Computed values

SnGe11 in P3m1 by GFN1-xTB (tight binding) => volume 25 Å³ per atom